Crystal; Space group; System; Functional; E_vac − E_F [eV]
Zr5Sn3; P63/mcm, hexagonal; (10-12) surface plane; PBEsol; 4.07
La2Cu6P5; I4/mmm, tetragonal; (1 0 7) surface plane; r2SCAN; 4.31
TaMn2Pt9; P4/mmm; (113) surface; r2SCAN; 5.20
MoGa2; Cmcm; (151) surface; r2SCAN+rVV10; 4.55
Nb4CoSi; P4/mcc, tetragonal; (2 2 1) surface plane, no spin; PBEsol; 4.19
half-Heusler YNiBi; -; (1 0 0) surface plane, no spin; r2SCAN+rVV10; 3.44
Sr2RuNbO6; I4/m, tetragonal; (1 0 0) surface plane; r2SCAN; 4.18
CePd2GaSi; P4/nmm, tetragonal; (1 1 1) surface plane; r2SCAN; 3.95
HfPdAs; P-62m, hexagonal; (10-11) surface plane; r2SCAN; 3.85
Ti4MoN4; I4/m, tetragonal; (0 0 1) surface plane; r2SCAN; 3.02
BaPd2Sb2; P4/nmm, tetragonal; (1 0 3) surface plane; r2SCAN; 3.67
SrIr2In5; Immm, orthorhombic; (1 1 0) surface plane; r2SCAN; 3.39
SrN2; I4/mmm; (310) surface; r2SCAN; 1.85
Ti2CrRh; P4/mmm, tetragonal; (2 1 2) surface plane; r2SCAN; 3.85
C15 ZrMo2; Fd-3m, cubic; (3 3 1) surface plane; r2SCAN; 3.67
Fe4Ni; I4/m; (431) surface; r2SCAN; 4.16
Tb3Cu4Sn4; Immm, orthorhombic; (1 1 4) surface plane; r2SCAN+rVV10; 4.10
Ti4NbN4; I4/m, tetragonal; (3 1 0) surface plane; r2SCAN; 3.01
HfZrC; Imma, orthorhombic; (1 1 0) surface plane; r2SCAN; 3.60
Th2Mn2Co15; R-3m, rhombohedral; (10-11) surface plane; r2SCAN; 3.78
Mo6ZnSi; Pm-3, cubic; (2 0 1) surface plane; r2SCAN; 4.53
Zr5AgBi3; P63/mcm; (11-22) surface; r2SCAN; 3.77
Li2Mg3Si2; R-3m, rhombohedral; (01-15) surface plane; r2SCAN; 3.62
B2 ScIr; -; (1 1 0) surface plane; r2SCAN; 4.18